1. Li2BrCl (space group R-3m): PBEsol+D3 (remark: doubtful: it includes the strain energy of another functional's geometry) energy relative to the ordered P4/mmm structure -5.610 meV per atom
2. ScGaN2 (space group Imma): PET-OMAD-S (machine-learned potential) energy relative to the ordered P4/mmm structure -31.46 meV per atom
3. Nb2CN (space group Imma): DFT-LDA (remark: doubtful: it includes the strain energy of another functional's geometry) energy relative to the ordered P4/mmm structure -11.96 meV per atom